Calculations on GaAlSe2 (P-6m2) (-3% biaxial strain in the (0001) plane, other dimensions held) with rev-vdW-DF2 yield a calculated smallest direct gap of 1.787 eV.
Calculations on ordered Zr0.25Ti0.75N (Pm-3m) with r²SCAN yield a density of 5.870 g/cm³, a mean distance to the nearest neighbour of 2.175 Å, a lattice constant a of 4.349 Å and a mean distance from the Ti site to its 6 nearest neighbours of 2.175 Å.
With mBJ, we obtain for Ca3YNP2 (Immm) (-1.5% uniaxial strain along [001]) a calculated smallest direct gap of 1.512 eV.
With LDA, we obtain for Ga4Al4Te3SeS4 (P3m1) (remark: doubtful) a hole mass (harmonic mean over directions) of 0.254 m_e.
With LDA, we obtain for CdSrO2 (P4/mmm) a calculated band gap of 0.00 eV.
Calculations on AlCu8 (C2/m) with PET-OMat-S (machine-learned potential) yield a formation energy of -0.08 eV/atom.
Calculations on Ta4BaO6 (P4/mmm) with SCAN+rVV10 yield a volume of 12.8 Å³/atom.
Calculations on Au2La (Cmmm) with GGA-PBEsol yield a calculated band gap of 0.00 eV.
Calculations on InBPSb (P3m1) with SevenNet-0 (machine-learned potential) yield a lowest optical phonon at the zone centre (negative if imaginary) of 58.18 cm⁻¹.
Calculations on Sn3Ca4O10 (I4/mmm) with GGA-PBEsol yield an electron effective mass of 0.32 m_e.
Calculations on Mo2Ta (Cmmm) with r²SCAN yield a density of 12.62 g/cm³, a mean distance to the nearest neighbour of 2.750 Å, a lattice constant a of 4.534 Å, a lattice constant b of 13.56 Å, a lattice constant c of 3.194 Å and a mean distance from the Mo site to its 8 nearest neighbours of 2.766 Å.
Calculations on CoZr5 (Cmmm) with r²SCAN yield a volume of 20.8 Å³/atom.
Calculations on CdPb3Te4 (R-3m) (biaxial ε_∥ = -2.4%, (0001) plane) with HSE yield a lattice constant a of 4.423 Å, a lattice constant c of 45.41 Å, a density of 8.057 g/cm³, a mean distance to the nearest neighbour of 3.153 Å, a shortest distance from Pb to its first shell of neighbours of 3.214 Å and a longest distance from Pb to its first shell of neighbours of 3.238 Å.
Calculations on ZnCd2MgTe4 (R3m) (-2.25% equibiaxial strain in (0001), other strain components zero) with HSE yield a calculated band gap of 1.84 eV.
With HSE, we obtain for SnIn2PtO6 (R3) a formation energy of -1.04 eV/atom.
Calculations on SnPdAg (F-43m) with LDA yield an elastic constant C44 of 9.19 GPa, a Poisson's ratio (Hill average) of 0.458, a longitudinal speed of sound in a polycrystal of 3.747 km/s, a transverse speed of sound in a polycrystal of 1.041 km/s and an elastic Debye temperature of 130.8 K.
Calculations on Sn2MgSrSe4 (Cmmm) (biaxial ε_∥ = -1.5%, (100) plane) with WC yield a calculated band gap of 0.00 eV.
With PBE0-1/3, we obtain for BiMn2Na3O6 (C2/m) (under 5 GPa pressure) a calculated band gap of 3.72 eV.
With MACE-MPA-0 (machine-learned potential), we obtain for Sn3Ge12C (P3m1) a bulk modulus of 61 GPa.
Calculations on AgAuIn2Te8 (P-1) with PET-MAD-S 1.6 (machine-learned potential) (remark: doubtful: it relaxed to a cell whose proportions differ from the given one's by over 8%) yield a formation energy of -0.15 eV/atom.
Calculations on Ga3AuSc2 (P3m1) with HSE yield a density of states within about 0.2 eV of the Fermi level of 0.173 states/eV per atom.
With PET-OMat-S (machine-learned potential), we obtain for Pd3Y2Zn (P4/mmm) (biaxial ε_∥ = -2%, (001) plane) an energy relative to the unstrained cell of 5.043 meV/atom and a mean in-plane stress, positive in tension of -2.153 GPa.
Calculations on CH8N4O4S (P-1) (at 1 GPa) with r2SCAN+D3(BJ) yield a longest distance from H to its first shell of neighbours of 1.050 Å and a change in volume of -5.497 %.
With GGA-PBEsol, we obtain for Co8Ru4W2MoNb (I4mm) (under 5 GPa pressure) a density of states within about 0.4 eV of the Fermi level of 0.871 states/eV per atom.